[r2SCAN with spin–orbit coupling] tetragonal In2CuPS2 (space group I-4m2, No. 119) (remark: The undoped crystal's own electrons and holes change the coefficient by 10 μV/K or more up to 10¹⁸ per cm³ at 300 K, up to 10¹⁹ at 600 K and up to 10²⁰ at 900 K, and the second set's often at heavier doping and lower temperature too. Those values, of which some even have their sign reversed, hang on the gap, and on giving electrons and holes the same relaxation time. r2SCAN usually makes a gap too narrow. HSE06 gives these bands a gap of 0.97 eV): intrinsic charge-carrier density (ni, 300 K) = 7.4e+16 cm^-3, intrinsic charge-carrier density (ni, 600 K) = 2e+18 cm^-3, intrinsic charge-carrier density (ni, 900 K) = 8.6e+18 cm^-3